Calculated properties

Formula	Symmetry	Case	Theory	Remark	Result
HfTaIn4	#123	-1% (001) biaxial strain	MACE-MPA-0 (machine-learned potential)	without LO-TO splitting	highest Γ-point phonon frequency 171 1/cm
MgAl2Si2	P-3m1	-	AM05	-	average DOS within approximately ±0.2 eV of the Fermi level 0.193 states/eV per atom